First-principles data

When an O atom (bonded to 2 In, 1 Ga and 1 Zn at 1.94 to 2.32 Å) in a-InGaZnO₄ at a low density of 4.75 g/cm³ (defect-free, melt-quenched sample 3) is calculated with r2SCAN with semicore states (remark: such values missed their lab check; a learned potential made the glass), the ¹⁷O quadrupolar coupling constant C_Q is 1.92 MHz.